Calculated properties

1. amorphous In-Ga-Zn oxide (In:Ga:Zn = 1:2:1), O atom (of a hydroxyl; neighbours Ga at 1.89 Å (which has 5 O), Ga at 2.05 Å (5 O); H at 1.001 Å; 1.0 Å from the defect) at interstitial H (charge +1; as a hydroxyl; nearest metals Ga at 2.4 Å, Ga at 2.4 Å, Zn at 2.6 Å, Zn at 2.7 Å and In at 2.8 Å): HSE06 ΔSCF on r2SCAN geometries (remark: a learned potential made the glass; without the cell's charged background, about 0.2 eV higher per unit of positive charge) O 1s core-level binding energy shift relative to the O average in the defect-free film 1.25 eV
2. 4H-SiC (space group #186), phosphorus-aluminum pair (P_Si–Al_Si), 4H polytype, charge 0, on the Si site with 4 C at 1.88 to 1.89 Å, atom: P with 4 C at 1.77 to 1.83 Å, part of the defect: HSE06 ΔSCF on r2SCAN geometries (remark: such values missed their lab check, which had only other elements) P 2p core-level shift with respect to P_Si in the +1 charge state -0.49 eV
3. a-InZnO (In:Zn = 1:2), O atom (bonded to 1 In and 3 Zn at 2.01 to 2.13 Å), defect-free, melt-quenched sample 7: r2SCAN with semicore states (remark: such values missed their lab check; a learned potential made the glass) ¹⁷O quadrupolar coupling constant C_Q -1.59 MHz
4. surface reaction CH3OH* → CH2OH* + H* over Rh(211) in the presence of 1.7 adsorbed acac groups per nm², 1.78 nm² cell, acac: acetylacetonate: harmonic transition-state theory on RPBE//rev-vdW-DF2 (remark: the barrier may be too high, as the path starts above the reactants' lowest state; any barrier to entering the layer is left out) log10 of the unblocked reaction probability per gas-surface encounter at 300 °C (no blocking by the layer) -6.2
5. AlN(10-10), with one F on each top Al and one H on each top N, N atom (bonded to 2 C and Hf, and to Al of the surface) of intact adsorbed Hf(NMe2)4, coverage 1.08 per nm²: HSE06 ΔSCF on r2SCAN+rVV10 geometries (remark: not checked against measurements) N 1s binding energy shift relative to N bonded to 2 C and one Hf in gas-phase TDMAH 1.16 eV
6. aqueous equilibrium [Cu(CN)2(H2O)]⁻ + CN⁻ ⇌ [Cu(CN)3]²⁻ + H2O, ligand, in any protonation state: cyanide: DLPNO-CCSD(T)/CBS//B3LYP-D4 plus ωB97M-V/SMD solvation with no outer waters (remark: the same calculation in ωB97M-V/SMD missed its lab check; the method's mean absolute error on like measurements is 9.5 log units) log K for binding at 25 °C 6.6
7. slab model of the orthorhombic Pca21 ZrO2 (010) surface (free-standing, 6 cation layers), polar axis ∥ c, 2 O removed and 2 NH put in instead at each surface of a 27 Å² cell: LDA on r2SCAN+rVV10 geometries (remark: not checked against measurements; the bare film is only metastable) E_sub per O replaced by NH (referenced to the clean slab, NH3 consumed, H2O formed, negative if favored) 0.774 eV
8. Pt(111) (clean surface), ordered monolayer of the sulfonic acid C10H5F17O3S (R-SO3H → RSO3* + ½ H2, R = 1H,1H,2H,2H-perfluorodecyl), coverage 2.5 molecules nm⁻², 1 per surface cell: optB88-vdW on rev-vdW-DF2 geometries (remark: this kind of calculation missed its lab check; such changes were mostly too negative; noisy by about 0.05 eV) ΔWF upon coating -0.37 eV
9. GaN with Si3N4 films on its polar faces, N atom (bonded to 4 Ga at 1.86 to 2.01 Å; 3.2 Å from the defect's centre; 6.0 Å into the GaN from the interface at the N face (000-1) of GaN) at an N vacancy (charge +3; 6.0 Å into the GaN from the interface at the N face (000-1) of GaN) in a stack: r2SCAN ΔSCF on HSE06 geometries (remark: atoms' shifts narrowly missed their lab check; one small model of the interface; a final state kept from drawing electrons into an empty level) N 1s CLS vs. the mean BE in the defect-free GaN interior 1.14 eV
10. non-polar orthorhombic (Pbcn) HfO2 with La on 12.5% of the cation sites and compensating vacancies on 3.12% of the O sites, with the dopants clustered on neighbouring sites, stress-free, Hf28La4O62 cell: r2SCAN+rVV10 (remark: not checked against measurements; the polar phase is strongly distorted) ΔE relative to the polar Pca2_1 phase 73.0 meV per formula unit
11. outward diffusion of Cl at the Ni-terminated δ-Ni2Si(100) surface, axes b < a < c, 1.9 Cl atoms/nm², from its most stable site 2.15 to 4.3 Å deep to that on the surface: BEEF-vdW on rescaled rev-vdW-DF2 geometries (remark: not checked against measurements; a whole plane shifted sideways, so it may depend on the slab's size; metastable, as a structure with a displaced host atom lies over 1 eV lower; the saddle leads to a state with a displaced host atom; not the effective barrier, as the route passes a lower minimum that would trap the atom) transition-state energy relative to the initial state, excluding zero-point energy 0.00 eV
12. a-In–Ga–Zn–O with cation ratio In:Ga:Zn = 1:4:1, O atom (bonded to 3 Ga; 2.77 Å from the defect) at an O vacancy holding one H (charge -1; as H on metal; the missing O was bonded to 3 Ga; nearest metals Ga at 1.6 Å, Ga at 1.7 Å, Ga at 2.1 Å, Ga at 3.4 Å and Ga at 3.5 Å): DFT-r2SCAN (remark: not checked against measurements; a learned potential made the glass; metals trap two of the electrons, and in HSE06 such forms are almost never as stable as charge +1; without the cell's charged background, about 0.2 eV higher per unit of positive charge; with the core hole its sign may differ) O 1s BE shift (initial state only) vs. mean O BE of the defect-free film 0.30 eV, O 1s binding energy shift without final-state effects, relative to the same atom in the absence of the defect 0.12 eV
13. amorphous In-Ga-Zn oxide (In:Ga:Zn = 1:3:6), H atom (neighbours Zn at 1.71 Å (which has 3 O), Zn at 1.74 Å (3 O); nearest O at 2.61 and 2.93 Å) at an O vacancy holding two H (charge 0; as two H on metals; the missing O was bonded to 4 Zn; nearest metals Zn at 1.8 Å, Zn at 2.1 Å, Zn at 2.4 Å, Zn at 2.8 Å and Ga at 3.4 Å): DFT-r2SCAN (remark: such values missed their lab check, which had only other elements; a learned potential made the glass) NQCC C_Q for ²H -0.036 MHz, η_Q 0.62
14. C diffusion along the coincidence interface of Rh(111) with two sheets of graphene, surface cell ratio 13:16, relative rotation 13.9°, residual graphene strain -1.6% / -1.6%: r2SCAN+rVV10 (remark: the same calculation in r2SCAN missed its lab check; an idealized interface) total activation energy for diffusion along [-101] 0.81 eV, total activation energy for diffusion along [1-21] 0.81 eV, activation energy difference relative to bulk diffusion, along the easiest direction -0.87 eV, Q_gb,min − Q_bulk + E_seg -1.32 eV
15. IrCl(CO)3 + (CH3)3CNH2 → Ir((CH3)3CNH)(CO)3 + HCl (protonolysis, gas phase): PW6B95-D3(BJ)//ωB97X-D3(BJ) (remark: the same calculation in ωB97M-V missed its lab check on transition metals' reaction enthalpies) ΔH_rxn at 298 K 94.6 kJ mol⁻¹
16. Ge(110):H (1 H per top Ge), etch step (*Ge)(*GeH)2GeF + F2(g) → (*GeH)2GeF2 + *GeF (F2 breaking the Ge-Ge back bond), simulation box with 1.36 nm² in-plane area: r2SCAN+rVV10 (remark: its k-points omit Γ, so the gap may be too wide) vacuum-referenced highest occupied eigenvalue of the slab prior to the step -5.18 eV, energy of the lowest unoccupied state of the initial slab, referenced to vacuum -3.05 eV, E_HOMO of the reacted slab (E_vac = 0, any gas product removed) -5.69 eV, vacuum-referenced energy of the slab's lowest unoccupied state after reaction and desorption of any volatile product -3.59 eV
17. gaseous BBr3(SMe2), name: tribromo(dimethyl sulfide)boron: G0W0@ωB97X-D3(BJ)//ωB97X-D3(BJ) (remark: not checked against measurements) BE of occupied level 13 (levels counted from the highest, degeneracies grouped) 21.4 eV, BE of occupied level 14 (levels counted from the highest, degeneracies grouped) 23.3 eV, BE of occupied level 15 (levels counted from the highest, degeneracies grouped) 23.4 eV, BE of occupied level 16 (levels counted from the highest, degeneracies grouped) 23.9 eV, BE of occupied level 17 (levels counted from the highest, degeneracies grouped) 24.4 eV, BE of occupied level 18 (levels counted from the highest, degeneracies grouped) 26.9 eV
18. monoclinic HfO2 (space group #14), yttrium-titanium pair (Y_Hf–Ti_Hf), charge 0, spin 1/2, about C1 symmetry, nucleus: Y with 7 O at 2.15 to 2.46 Å, part of the defect, 4.54 Å from the atom with the most spin: DD-PBE0 on HSE06 geometries (remark: a lower, rearranged state exists; the isotropic part lacks core polarization) A_iso(⁸⁹Y) -6.60 MHz, Y-89 axial HFCC b (A∥ = a_iso + 2b) -1.53 MHz
19. rearranged form of amorphous Si3N4 with F and NH, one impact of a neutral 25 eV Ne atom, incident along the normal, aimed at a point 0.1 Å from the highest Si atom, on a line that passes 0.69 Å from F 0.6 Å above the top and 0.10 Å from Si 0.8 Å below the top, slab at 0 K, at the moment of the greatest force on the projectile: r2SCAN+rVV10 on r2SCAN geometries (remark: not checked against measurements; one trajectory, not a mean; a learned potential made the glass) E_pot relative to the resting slab plus the isolated projectile 9.60 eV
20. step cyclo[C(CH3)(SiCl3)CHCHCHCH]* → (C5H4CH3)* + SiCl3* on Si-terminated ZrSi2(021) (axes c < a < b): harmonic transition-state theory on rev-vdW-DF2 (remark: this method missed its lab check on barriers; further bonds break past the saddle) base-10 logarithm of the forward reaction rate constant in s⁻¹ at 200 °C 0.0, base-10 logarithm of the forward reaction rate constant in s⁻¹ at 300 °C 2.6, base-10 logarithm of the forward reaction rate constant in s⁻¹ at 400 °C 4.4, base-10 logarithm of the per-site reverse rate constant in s⁻¹ at 300 °C and unit coverages -7.9, log10 of the reactive sticking coefficient at 300 °C -6.6
21. diamond cubic Si (space group #227), sulfur-germanium pair (S_Si–Ge_Si), charge +1, spin 1/2, about C3v symmetry, nucleus: Si with 4 Si at 2.35 to 2.36 Å, 7.97 Å from the atom with the most spin, mean of 3 alike: r2SCAN on HSE06 geometries (remark: the isotropic part lacks core polarization) isotropic HFCC of ²⁹Si -11.8 MHz, ²⁹Si anisotropic hyperfine parameter b (with A∥ = a + 2b) -0.55 MHz
22. B-Nb2O5 (space group #15), interstitial gold: DFT-HSE06 (remark: this charge state isn't settled) Au–O nearest-neighbour bond length for charge +5 1.93 Å, Au–O nearest-neighbour bond length for charge +3 1.97 Å, Au–O nearest-neighbour bond length for charge +1 2.01 Å
23. amorphous In2O3, mean spectrum of 8 random O atoms, defect-free, quenched sample 6, 1 eV broadening, energy scale calibrated to ZnO's measured peak: LAK with a full core hole on r2SCAN geometries (remark: not checked against measurements; a learned potential made the glass) O K-edge σ_abs at peak 1 of 2 1.08 Mb, cross section at the 2nd of 2 maxima in the O K-edge NEXAFS 0.64 Mb
24. a-In–Ga–Zn–O with cation ratio In:Ga:Zn = 1:3:2, O atom (bonded to 2 Ga and 1 Zn; 2.78 Å from the defect) (the higher in coupling of 2 such) at interstitial H (charge +1; as a hydroxyl; nearest metals Ga at 2.3 Å, Ga at 2.4 Å, Zn at 2.5 Å, Zn at 2.9 Å and Ga at 3.1 Å): HSE06 on r2SCAN geometries (remark: such values missed their lab check; a learned potential made the glass; includes a lasting rearrangement of the glass) ¹⁷O quadrupolar coupling constant C_Q 6.14 MHz
25. a-Al2O3 on a-InGaZnO4, added S atom (bonded to 3 Ga at 2.24 to 2.59 Å and 1 Zn at 2.27 Å; 2.6 Å into the amorphous InGaZnO4 from the interface) at an O vacancy with added S (charge 0; 2.6 Å into the amorphous InGaZnO4 from the interface) in a stack: PBEsol ΔSCF on HSE06 geometries (remark: atoms' shifts narrowly missed their lab check; one small model of the interface) S 2p3/2 core-electron binding energy (CEBE) relative to E_v of amorphous InGaZnO4, after one-point calibration to experiment 160.41 eV
26. stack of MoS2, WS2 and WS2 (bottom to top) in AbA BaB CbC stacking, stacking sequence read from the bottom up, capital letters denote anions, lattice-matched by strain: rev-vdW-DF2 (remark: not checked against measurements; this method probably binds layers somewhat too strongly) interlayer binding energy per van der Waals gap 22.57 meV/Å^2
27. silicon replacing hafnium paired with a vacancy of oxygen at the 180-degree domain wall on (010) in polar orthorhombic (Pca21) HfO2, unreversed tetragonal mode, in-register polar layers, q = 0, pair at nonpolar parent positions (0, 0, 0) and (0.25, -0.25, 0.25), O site (CN = 3), A_DW = 53 Å² per pair: LDA on r2SCAN+rVV10 geometries (remark: not checked against measurements; the defect partly reverses its neighbours; the wall slides freely from some places) binding energy of the defect to the domain wall, positive for attraction 0.890 eV
28. SiHI2 adsorbed on Co/Si-terminated CoSi(100) precovered with 13.7 Si per nm², 1.17 nm² cell: rev-vdW-DF2 (remark: this method missed its lab check on clean surfaces) reaction energy to form it from the gases HI, SiH4 and H2 -2.49 eV, adsorption energy relative to that on the clean surface (positive = destabilized) 1.35 eV
29. CO2* dissociating to CO* + O* on Al/Cu-terminated η2-CuAl(001) (b < c < a): harmonic transition-state theory on rev-vdW-DF2 (remark: this method missed its lab check on barriers) base-10 logarithm of the forward reaction rate constant in s⁻¹ at 200 °C 4.9, base-10 logarithm of the forward reaction rate constant in s⁻¹ at 300 °C 6.4, base-10 logarithm of the forward reaction rate constant in s⁻¹ at 400 °C 7.5, base-10 logarithm of the per-site reverse rate constant in s⁻¹ at 300 °C and unit coverages 6.9, log10 of the reactive sticking coefficient at 300 °C 0.0
30. amorphous InGaZnO4 surface with 6.9 OH groups per nm², band of the antisymmetric N-C stretch of CH2 bonded to C and N (mixed with the rock of CH3 bonded to C; one mode per cell) at the reacting site before the step O-H* + O-SiH2(NEt2)* → (O)2SiH2* + HNEt2 (earlier: SiH2(NEt2)2 binds at O-H and loses NEt2 as HNEt2), computational cell 1.2 nm² in area: r2SCAN+rVV10 (remark: one small patch, and a learned potential made the glass) ⟨d⟩ of the stretching bonds 1.472 Å, longitudinal Cartesian force constant between the bonded atoms 17.4 eV/Å², weight of the assigned motion in the band 44 %
31. a-In–Ga–Zn–O with cation ratio In:Ga:Zn = 2:3:1, Ga atom (bonded to 4 O at 1.81 to 1.89 Å), defect-free, melt-quenched sample 6: r2SCAN with semicore states (remark: such values missed their lab check; a learned potential made the glass) ⁷¹Ga quadrupolar coupling constant C_Q -24.4 MHz
32. Ti(CH3CH(CH3)O)4 adsorbed on Si-terminated C54-TiSi2(111) precovered with 7.7 CH3 per nm², slab area 1.82 × 10⁻¹⁴ cm² per cell: rev-vdW-DF2 (remark: this method missed its lab check on clean surfaces; the surface itself rearranges; an adsorbed state may be short-lived) adsorption energy E_ads (negative = bound) -0.81 eV